DFT results

When rock salt InSe (space group Fm-3m, cubic) is calculated with DFT-PBE, the mean density of states in a window of roughly ±0.4 eV centred on E<sub>F</sub> is 0.451 states/eV per atom.